Computed values

* CaIrO3-type magnesium metagermanate, (010) biaxial strain, ε_∥ = +2%, ε_⊥ = 0: DFT-r2SCAN energy relative to the unstrained cell 11.25 meV/atom, mean in-plane stress, positive in tension 9.430 GPa